Computed values

Formula & Symmetry & Theory & Result \\
\hline
LaRh3B & Pm-3m & r²SCAN & Im ε_inter at ħω = 0.5 eV 16; Im ε_inter at ħω = 0.75 eV 14; Im ε_inter at ħω = 1 eV 9.9; Im ε_inter at ħω = 1.25 eV 13; Im ε_inter at ħω = 1.5 eV 16; Im ε_inter at ħω = 2 eV 28 \\
CaAu7Ga2Sn2 & Cmmm & r²SCAN & Im ε_inter at ħω = 3 eV 8.9; Im ε_inter at ħω = 5 eV 4.6 \\
IrPt3Zn4 & P4/mmm & r²SCAN & Im ε_inter at ħω = 3 eV 11; Im ε_inter at ħω = 5 eV 6.3 \\
LaSc2O2N & P-3m1 & r²SCAN & Im ε_inter at ħω = 0.5 eV 30; Im ε_inter at ħω = 0.75 eV 40; Im ε_inter at ħω = 1 eV 37; Im ε_inter at ħω = 1.25 eV 24; Im ε_inter at ħω = 1.5 eV 11; Im ε_inter at ħω = 2 eV 3.9 \\
Rh5Zn4In & P4/mmm & r²SCAN & Im ε_inter at ħω = 0.5 eV 38; Im ε_inter at ħω = 0.75 eV 18; Im ε_inter at ħω = 1 eV 13; Im ε_inter at ħω = 1.25 eV 11; Im ε_inter at ħω = 1.5 eV 12; Im ε_inter at ħω = 2 eV 16 \\
BaAgSn2 & Cmcm & r²SCAN & Im ε_inter at ħω = 0.5 eV 30; Im ε_inter at ħω = 0.75 eV 20; Im ε_inter at ħω = 1 eV 19; Im ε_inter at ħω = 1.25 eV 13; Im ε_inter at ħω = 1.5 eV 12; Im ε_inter at ħω = 2 eV 14 \\
Ca4RhGa & C2/c & r²SCAN & Im ε_inter at ħω = 0.5 eV 63; Im ε_inter at ħω = 0.75 eV 53; Im ε_inter at ħω = 1 eV 36; Im ε_inter at ħω = 1.25 eV 26; Im ε_inter at ħω = 1.5 eV 21; Im ε_inter at ħω = 2 eV 12 \\
La2Ni & Cmcm & r²SCAN & Im ε_inter at ħω = 3 eV 11; Im ε_inter at ħω = 5 eV 4.8 \\
Ca2Zn2Al & C2/m & r²SCAN & Im ε_inter at ħω = 3 eV 6.8; Im ε_inter at ħω = 5 eV 4.1 \\
Hf3TaNi12 & P4/mmm & r²SCAN & Im ε_inter at ħω = 3 eV 27; Im ε_inter at ħω = 5 eV 8.3 \\
MnAuAl & P6_3/mmc & r²SCAN & Im ε_inter at ħω = 3 eV 18; Im ε_inter at ħω = 5 eV 6.0 \\
Y2Ni3PdP4 & P-4m2 & r²SCAN & Im ε_inter at ħω = 3 eV 12; Im ε_inter at ħω = 5 eV 8.4 \\
La2RuIn8 & P4/mmm & r²SCAN & Im ε_inter at ħω = 3 eV 11; Im ε_inter at ħω = 5 eV 8.3 \\
MgHfSb & P4/nmm & r²SCAN & Im ε_inter at ħω = 0.5 eV 2.4; Im ε_inter at ħω = 0.75 eV 3.2; Im ε_inter at ħω = 1 eV 3.3; Im ε_inter at ħω = 1.25 eV 3.8; Im ε_inter at ħω = 1.5 eV 6.0; Im ε_inter at ħω = 2 eV 15 \\
Ni4Si & I4/m & r²SCAN & Im ε_inter at ħω = 0.5 eV 79; Im ε_inter at ħω = 0.75 eV 53; Im ε_inter at ħω = 1 eV 42; Im ε_inter at ħω = 1.25 eV 38; Im ε_inter at ħω = 1.5 eV 28; Im ε_inter at ħω = 2 eV 17 \\
TiPo & P63/mmc & r²SCAN & Im ε_inter at ħω = 0.5 eV 23; Im ε_inter at ħω = 0.75 eV 17; Im ε_inter at ħω = 1 eV 15; Im ε_inter at ħω = 1.25 eV 9.5; Im ε_inter at ħω = 1.5 eV 6.7; Im ε_inter at ħω = 2 eV 7.3 \\
CuAg2Zn & Imm2 & r²SCAN & Im ε_inter at ħω = 0.5 eV 84; Im ε_inter at ħω = 0.75 eV 62; Im ε_inter at ħω = 1 eV 30; Im ε_inter at ħω = 1.25 eV 13; Im ε_inter at ħω = 1.5 eV 6.6; Im ε_inter at ħω = 2 eV 2.5 \\
Y6PSe5 & C2/m & r²SCAN & Im ε_inter at ħω = 0.5 eV 73; Im ε_inter at ħω = 0.75 eV 54; Im ε_inter at ħω = 1 eV 23; Im ε_inter at ħω = 1.25 eV 10; Im ε_inter at ħω = 1.5 eV 5.6; Im ε_inter at ħω = 2 eV 2.8 \\
La2Mg15Zn2 & R-3m & r²SCAN & Im ε_inter at ħω = 3 eV 11; Im ε_inter at ħω = 5 eV 1.9 \\
CaNbO3 & R3c & r²SCAN & Im ε_inter at ħω = 0.5 eV 2.8; Im ε_inter at ħω = 0.75 eV 1.7; Im ε_inter at ħω = 1 eV 1.8; Im ε_inter at ħω = 1.25 eV 1.4; Im ε_inter at ħω = 1.5 eV 1.1; Im ε_inter at ħω = 2 eV 0.56 \\
Tm5NiPb3 & P6_3/mcm & r²SCAN & Im ε_inter at ħω = 3 eV 13; Im ε_inter at ħω = 5 eV 8.7 \\
Ba2Pd2Al & C2/c & r²SCAN & Im ε_inter at ħω = 0.5 eV 51; Im ε_inter at ħω = 0.75 eV 48; Im ε_inter at ħω = 1 eV 37; Im ε_inter at ħω = 1.25 eV 25; Im ε_inter at ħω = 1.5 eV 18; Im ε_inter at ħω = 2 eV 13 \\
Mg6Pd2Bi & Immm & r²SCAN & Im ε_inter at ħω = 3 eV 8.7; Im ε_inter at ħω = 5 eV 3.4 \\
Ta4CoZn & P4/mcc & r²SCAN & Im ε_inter at ħω = 3 eV 16; Im ε_inter at ħω = 5 eV 13 \\